Calculated properties

Q: What does r²SCAN give for MoRe<sub>2</sub>Al (Fm-3m)?
A: The average volume per atom is 14.7 Å^3/atom.

Q: What does r²SCAN give for LaWO<sub>4</sub> (Cmc2<sub>1</sub>)?
A: The formation energy is -2.96 eV atom⁻¹.

Q: What does r2SCANh give for Hf15Ti7RuWO48 (Cmm2)?
A: The formation energy is -3.47 eV atom⁻¹.

Task: estimate the r²SCAN result for Y<sub>4</sub>ZrN<sub>5</sub> (I4/m).
Answer: average volume per atom 14.0 Å^3/atom